Simulation summary

| Crystal | Symmetry | Method | E_form [eV/atom] |
|---|---|---|---|
| CuTaAl6 | P4/mmm | r²SCAN | -0.12 |